First-principles data

| Compound | Space group | Method | Remark | Result |
|---|---|---|---|---|
| hexagonal Nb3S4 | P63/m | DFT (PBE) | doubtful | density of states within about 0.4 eV of the Fermi level 0.387 states/eV per atom |
| tetragonal YFe4Al8 | I4/mmm | DFT (PBE) | - | density of states within about 0.4 eV of the Fermi level 0.561 states/eV per atom; spin polarisation near the Fermi level -29.49 %; largest spin moment on one atom 1.443 μB |
| monoclinic Ru2CoNiAl2 | P2/m | DFT (PBE) | - | density of states within about 0.4 eV of the Fermi level 0.970 states/eV per atom; spin polarisation near the Fermi level -5.44 %; largest spin moment on one atom 0.811 μB |
| cubic tin ditelluride | Pa-3 | DFT (r2SCAN) | doubtful | density of states within about 0.4 eV of the Fermi level 0.567 states/eV per atom |